Simulation summary

With r²SCAN, we obtain for Al substituting for Si at the Σ5 (310)[001] symmetric tilt grain boundary in fluorite NiSi2 (solute replacing Si at 1.2 Å from the GB plane, coverage of 1 atom per 0.92 nm²) (remark: not checked against measurements) a segregation energy from substitutional solution in the NiSi2 bulk (negative when the solute is bound) of 0.21 eV.